Calculated properties

Crystal & Space group & System & Theory & Remark & Result \\
\hline
Fe$_4$MgTi & No. 216 & neutral antisite Ti on the Mg sublattice, calculated in a cell of 24 atoms & PBEsol & doubtful & density of states within about 0.4 eV of the Fermi level 0.868 states/eV per atom; spin polarisation near the Fermi level 2.34 %; net spin moment of the cell 20.81 μB; largest spin moment on one atom 1.595 μB \\
CuNb$_6$Pb & No. 200 & - & optPBE-vdW & - & density of states within about 0.4 eV of the Fermi level 1.272 states/eV per atom \\
AlGaTi & No. 141 & neutral Al monovacancy, calculated in a cell of 24 atoms & r2SCAN & - & density of states within about 0.4 eV of the Fermi level 0.467 states/eV per atom \\
FeMoO4 & F-43m & - & mBEEF & - & density of states within about 0.4 eV of the Fermi level 0.356 states/eV per atom; spin polarisation near the Fermi level -100 %; largest spin moment on one atom 3.680 μB \\